The (110) surface of CsCl-type LaAg [No. 221] (15.9 Å film) was studied in MS0, where its electronic density of states near the Fermi level (within about 0.2 eV) equals 0.892 states/eV per atom.
Within HSE06+D3, a sheet of Hf2Pt2S3Se5 [Cm] (2 layers) is found to have a mean nearest-neighbour (NN) spacing of 2.457 Å, a thickness excluding van der Waals radii of 9.247 Å and an average spacing between adjacent layers of 6.063 Å.
RaCd$_{2}$As$_{2}$ [No. 164] was studied in GGA-PBEsol, where its bulk elastic modulus equals 50 GPa.
Substitutional niobium on the germanium site in chalcopyrite MgGeP$_{2}$ (1 in 8) was studied in evGW@r2SCAN, where its computed largest energy gap near the Fermi level equals 0.955 eV and its computed energy separation between the highest filled and lowest empty states equals 0.830 eV. Experiment gives undoped MgGeP2 (sphalerite, F-43m) a band gap of 2.0 eV.
Within r2SCAN+SOC, the (100) surface of beta-MoB (7.8 Å film) is found to have a work function of 4.37 eV.
Neutral magnesium on the cobalt site in Mg$_{2}$CoAl$_{3}$ [No. 194] (36-atom cell, from the pure elements) was studied in HSE06 hybrid DFT (remark: doubtful: it includes the strain energy of another functional's geometry), where its E$_{f}$ equals 0.81 eV.
Within r2SCAN+SOC, the (101) surface of MoNi4 [I4/m] (6.0 Å film) (remark: doubtful: it includes the strain energy of another functional's geometry) is found to have a γ$_{surf}$ of 3.05 J/m^2.
Within r2SCAN meta-GGA, the (110) surface of Nb$_{2}$W$_{6}$Mo$_{3}$ [No. 12] (13.2 Å film) is found to have a work function of 4.36 eV.